Computed values

formula	case	theory	remark	result
Co substituted at Cu sites of the θ-CuAl$_{2}$(001)/TiN(001) coincidence interface, Al-terminated on the θ-CuAl$_{2}$ side	A = 0.72 nm² per solute, coincidence lattice of 1:4 surface meshes, azimuthal rotation 0°, TiN strained by 0.3% and 0.3%	r2SCAN meta-GGA	not checked against measurements; an idealized interface, with no sites tried inside the TiN	segregation energy from a substitutional site in bulk CuAl2 (negative if bound) (most stable site) -0.44 eV
Zn substituted for Cu at the (211) twin boundary of θ-phase CuAl$_{2}$	solute on the Cu site 2.8 Å away from the interface plane, boundary area of 0.74 nm² per solute atom	r2SCAN meta-GGA	not checked against measurements	segregation energy from a substitutional site in bulk CuAl2 (negative if bound) 0.12 eV
Ni substituted on the Al sublattice at the Al-terminated θ-CuAl$_{2}$(001) ‖ O-terminated α-quartz SiO$_{2}$(0001) coincidence interface	A = 1.08 nm² per solute, coincidence lattice of 3:5 surface meshes, azimuthal rotation 15°, SiO$_{2}$ strained by 3.5% and -0.4%	r2SCAN meta-GGA	not checked against measurements; an idealized interface, with no sites tried inside the SiO2; the partner has distorted; may depend strongly on the coverage; the solute relaxes over 1 Å off that site	segregation energy from a substitutional site in bulk CuAl2 (negative if bound) (most stable site) -0.98 eV